{"compound": "LiAg2In3O6", "space_group": "C2/m", "method": "MACE-MPA-0 (machine-learned potential)", "VRH shear modulus G [GPa]": 27.80, "Hill-averaged Young's modulus [GPa]": 76.05, "ν_VRH": 0.367, "aggregate compressional wave velocity VP [km/s]": 4.691, "S-wave velocity of the polycrystalline material [km/s]": 2.147, "elastic Debye temperature θD [K]": 290.7}
{"compound": "CdHg2ZnTeS3", "space_group": "Cm", "method": "DFT (PBEsol)", "VRH shear modulus G [GPa]": 17.64, "Hill-averaged Young's modulus [GPa]": 47.86, "highest Γ-point phonon frequency of the simulation cell [cm-1]": 285.9, "alloy formation enthalpy from the Cm parent compounds CdHg2ZnTe4 and CdHg2ZnS4 [meV atom⁻¹]": 54.84, "ν_VRH": 0.356, "aggregate compressional wave velocity VP [km/s]": 3.489}
{"compound": "Sr3ZnAl3Si2", "space_group": "P-62m", "method": "DFT (PBEsol)", "VRH shear modulus G [GPa]": 35.60, "Hill-averaged Young's modulus [GPa]": 87.86, "elastic constant C11 [GPa]": 89.31, "elastic constant C12 [GPa]": 37.64, "elastic constant C13 [GPa]": 35.10, "elastic constant C33 [GPa]": 101.7}
{"compound": "Nb3W2Al", "space_group": "P4/mmm", "method": "PET-OMat-S (machine-learned potential)", "VRH shear modulus G [GPa]": 64.45, "Hill-averaged Young's modulus [GPa]": 173.5, "elastic constant C11 [GPa]": 284.8, "elastic constant C12 [GPa]": 149.8, "elastic constant C13 [GPa]": 139.6, "elastic constant C33 [GPa]": 264.4}
{"compound": "CsKSe", "space_group": "F-43m", "method": "DFT (PBEsol)", "VRH shear modulus G [GPa]": 5.17, "Hill-averaged Young's modulus [GPa]": 13.95, "elastic constant C11 [GPa]": 25.97, "elastic constant C12 [GPa]": 10.06, "elastic constant C44 [GPa]": 3.85}
{"compound": "LaRu2As2", "space_group": "I4/mmm", "method": "PET-OMAD-S (machine-learned potential)", "VRH shear modulus G [GPa]": 58.98, "Hill-averaged Young's modulus [GPa]": 151.6, "elastic constant C11 [GPa]": 225.8, "elastic constant C12 [GPa]": 113.8, "elastic constant C13 [GPa]": 73.22, "elastic constant C33 [GPa]": 137.2}
{"compound": "HfNbO4", "space_group": "I-4m2", "method": "MACE-MPA-0 (machine-learned potential)", "VRH shear modulus G [GPa]": 41.25, "Hill-averaged Young's modulus [GPa]": 112.6, "elastic constant C11 [GPa]": 249.9, "elastic constant C12 [GPa]": 134.1, "elastic constant C13 [GPa]": 94.73, "elastic constant C33 [GPa]": 155.7}
{"compound": "In3Ga2AlAs6", "space_group": "C222", "method": "DFT (PBEsol)", "VRH shear modulus G [GPa]": 32.67, "Hill-averaged Young's modulus [GPa]": 83.37, "ν_VRH": 0.276, "empirically predicted hardness HV [GPa]": 4.933, "aggregate compressional wave velocity VP [km/s]": 4.486, "S-wave velocity of the polycrystalline material [km/s]": 2.495}
{"compound": "ScAgAl", "space_group": "Amm2", "method": "HSE06 hybrid DFT", "VRH shear modulus G [GPa]": 55.34, "Hill-averaged Young's modulus [GPa]": 137.1, "ν_VRH": 0.239, "aggregate compressional wave velocity VP [km/s]": 5.550, "S-wave velocity of the polycrystalline material [km/s]": 3.250, "elastic Debye temperature θD [K]": 402.1}
{"compound": "Ti4Si3C", "space_group": "Pm-3m", "method": "PET-MAD-S 1.6 (machine-learned potential)", "VRH shear modulus G [GPa]": 75.47, "Hill-averaged Young's modulus [GPa]": 193.1, "highest Γ-point phonon frequency of the simulation cell [cm-1]": 481.0, "ν_VRH": 0.279, "aggregate compressional wave velocity VP [km/s]": 7.787, "S-wave velocity of the polycrystalline material [km/s]": 4.312}
{"compound": "LiCuInGaTe4", "space_group": "I-4", "method": "PET-OMat-S (machine-learned potential)", "VRH shear modulus G [GPa]": 16.09, "Hill-averaged Young's modulus [GPa]": 41.69, "elastic constant C11 [GPa]": 46.60, "elastic constant C12 [GPa]": 26.50, "elastic constant C13 [GPa]": 27.34, "elastic constant C33 [GPa]": 50.51}
{"compound": "ordered Cd0.5Hg0.5Se0.5Te0.5", "space_group": "P3m1", "method": "DFT (PBEsol)", "VRH shear modulus G [GPa]": 13.56, "Hill-averaged Young's modulus [GPa]": 37.00, "elastic constant C11 [GPa]": 64.82, "elastic constant C12 [GPa]": 39.06, "elastic constant C13 [GPa]": 31.65, "elastic constant C33 [GPa]": 74.65}
{"compound": "NiCuAl2", "space_group": "Fm-3m", "method": "PET-OMat-S (machine-learned potential)", "VRH shear modulus G [GPa]": 56.26, "Hill-averaged Young's modulus [GPa]": 148.9, "elastic constant C11 [GPa]": 170.3, "elastic constant C12 [GPa]": 125.3, "elastic constant C44 [GPa]": 102.0, "ν_VRH": 0.323}
{"compound": "LiHf2N3", "space_group": "P-3m1", "method": "PET-OMat-S (machine-learned potential)", "VRH shear modulus G [GPa]": 75.67, "Hill-averaged Young's modulus [GPa]": 190.8, "elastic constant C11 [GPa]": 404.9, "elastic constant C12 [GPa]": 102.8, "elastic constant C13 [GPa]": 29.58, "elastic constant C33 [GPa]": 180.9}
{"compound": "Rb2ZrCl2Br4", "space_group": "C2/m", "method": "PET-MAD-S 1.6+D3(BJ) (machine-learned potential)", "VRH shear modulus G [GPa]": 8.23, "Hill-averaged Young's modulus [GPa]": 21.32, "ν_VRH": 0.294, "aggregate compressional wave velocity VP [km/s]": 2.712, "S-wave velocity of the polycrystalline material [km/s]": 1.464, "elastic Debye temperature θD [K]": 154.3}
{"compound": "Ni2CuIn", "space_group": "I4/mmm", "method": "PET-OMat-S (machine-learned potential)", "VRH shear modulus G [GPa]": 56.42, "Hill-averaged Young's modulus [GPa]": 149.6, "elastic constant C11 [GPa]": 205.4, "elastic constant C12 [GPa]": 99.66, "elastic constant C13 [GPa]": 124.3, "elastic constant C33 [GPa]": 181.6}
{"compound": "RuRh2Ag", "space_group": "P3m1", "method": "MACE-MPA-0 (machine-learned potential)", "VRH shear modulus G [GPa]": 81.05, "Hill-averaged Young's modulus [GPa]": 213.3, "elastic constant C11 [GPa]": 366.5, "elastic constant C12 [GPa]": 162.9, "elastic constant C13 [GPa]": 105.9, "elastic constant C33 [GPa]": 285.6}
{"compound": "Y2Pt2Ni", "space_group": "Immm", "method": "PET-OMat-S (machine-learned potential)", "VRH shear modulus G [GPa]": 35.23, "Hill-averaged Young's modulus [GPa]": 96.36, "ν_VRH": 0.368, "aggregate compressional wave velocity VP [km/s]": 4.016, "S-wave velocity of the polycrystalline material [km/s]": 1.838, "elastic Debye temperature θD [K]": 227.3}
{"compound": "BiSb3Te4S2", "space_group": "Pm", "method": "rVV10", "VRH shear modulus G [GPa]": 19.75, "Hill-averaged Young's modulus [GPa]": 49.71, "highest Γ-point phonon frequency of the simulation cell [cm-1]": 187.0, "alloy formation enthalpy from the R-3m parent compounds Bi2Te2S and Sb2Te2S [meV atom⁻¹]": 1.194, "ν_VRH": 0.258}
{"compound": "BaAs2Sb", "space_group": "C2/m", "method": "DFT (PBEsol)", "VRH shear modulus G [GPa]": 17.10, "Hill-averaged Young's modulus [GPa]": 44.15, "ν_VRH": 0.291, "aggregate compressional wave velocity VP [km/s]": 3.163, "S-wave velocity of the polycrystalline material [km/s]": 1.718, "elastic Debye temperature θD [K]": 185.1}
{"compound": "CdSn2As2", "space_group": "R-3m", "method": "SevenNet-0 (machine-learned potential)", "VRH shear modulus G [GPa]": 13.53, "Hill-averaged Young's modulus [GPa]": 36.61, "elastic constant C11 [GPa]": 59.62, "elastic constant C12 [GPa]": 33.64, "elastic constant C13 [GPa]": 31.71, "elastic constant C33 [GPa]": 59.74}
{"compound": "CdSnPAs", "space_group": "I2_12_12_1", "method": "PET-MAD-S 1.6 (machine-learned potential)", "VRH shear modulus G [GPa]": 24.82, "Hill-averaged Young's modulus [GPa]": 65.10, "ν_VRH": 0.311, "aggregate compressional wave velocity VP [km/s]": 4.172, "S-wave velocity of the polycrystalline material [km/s]": 2.184, "elastic Debye temperature θD [K]": 242.8}
{"compound": "NbWAsP", "space_group": "Imm2", "method": "PET-OMat-S (machine-learned potential)", "VRH shear modulus G [GPa]": 90.12, "Hill-averaged Young's modulus [GPa]": 233.1, "ν_VRH": 0.293, "aggregate compressional wave velocity VP [km/s]": 5.614, "S-wave velocity of the polycrystalline material [km/s]": 3.037, "elastic Debye temperature θD [K]": 398.3}
{"compound": "CdO", "space_group": "Pm-3n", "method": "r2SCAN meta-GGA", "VRH shear modulus G [GPa]": 12.93, "Hill-averaged Young's modulus [GPa]": 36.96, "elastic constant C11 [GPa]": 122.2, "elastic constant C12 [GPa]": 68.64, "elastic constant C44 [GPa]": 7.57}
{"compound": "Cs2NaLuI6", "space_group": "Fm-3m", "method": "PET-MAD-S 1.6+D3(BJ) (machine-learned potential)", "VRH shear modulus G [GPa]": 9.08, "Hill-averaged Young's modulus [GPa]": 22.69, "elastic constant C11 [GPa]": 32.14, "elastic constant C12 [GPa]": 6.60, "elastic constant C44 [GPa]": 7.21, "ν_VRH": 0.250}
{"compound": "LuFCl2", "space_group": "C2/c", "method": "SevenNet-0 (machine-learned potential)", "VRH shear modulus G [GPa]": 18.42, "Hill-averaged Young's modulus [GPa]": 50.08, "ν_VRH": 0.360, "aggregate compressional wave velocity VP [km/s]": 3.888, "S-wave velocity of the polycrystalline material [km/s]": 1.819, "elastic Debye temperature θD [K]": 225.6}
{"compound": "Ru2Ir3Ag", "space_group": "P4/mmm", "method": "MACE-MPA-0 (machine-learned potential)", "VRH shear modulus G [GPa]": 123.1, "Hill-averaged Young's modulus [GPa]": 318.1, "elastic constant C11 [GPa]": 565.8, "elastic constant C12 [GPa]": 105.9, "elastic constant C13 [GPa]": 163.2, "elastic constant C33 [GPa]": 339.4}
{"compound": "Rb2AsCl5", "space_group": "I4mm", "method": "DFT-LDA", "VRH shear modulus G [GPa]": 10.12, "Hill-averaged Young's modulus [GPa]": 25.61, "elastic constant C11 [GPa]": 29.03, "elastic constant C12 [GPa]": 10.15, "elastic constant C13 [GPa]": 14.37}
{"compound": "In2PSb", "space_group": "P3m1", "method": "PET-MAD-S 1.6 (machine-learned potential)", "VRH shear modulus G [GPa]": 24.08, "Hill-averaged Young's modulus [GPa]": 62.61, "elastic constant C11 [GPa]": 84.26, "elastic constant C12 [GPa]": 36.44, "elastic constant C13 [GPa]": 31.15, "elastic constant C33 [GPa]": 104.2}
{"compound": "ordered CaTe0.25Se0.75", "space_group": "R-3m", "method": "PET-OMat-S+D3(BJ) (machine-learned potential)", "VRH shear modulus G [GPa]": 32.38, "Hill-averaged Young's modulus [GPa]": 79.49, "elastic constant C11 [GPa]": 88.66, "elastic constant C12 [GPa]": 24.37, "elastic constant C13 [GPa]": 32.48, "elastic constant C33 [GPa]": 81.34}
{"compound": "BaSnV2O8", "space_group": "P-3m1", "method": "DFT (PBEsol)", "VRH shear modulus G [GPa]": 25.84, "Hill-averaged Young's modulus [GPa]": 69.21, "elastic constant C11 [GPa]": 132.1, "elastic constant C12 [GPa]": 68.06, "elastic constant C13 [GPa]": 41.03}
{"compound": "BaLaSn2Ge2", "space_group": "P-3m1", "method": "PET-OMat-S (machine-learned potential)", "VRH shear modulus G [GPa]": 18.49, "Hill-averaged Young's modulus [GPa]": 48.38, "elastic constant C11 [GPa]": 66.79, "elastic constant C12 [GPa]": 39.64, "elastic constant C13 [GPa]": 29.32, "elastic constant C33 [GPa]": 54.22}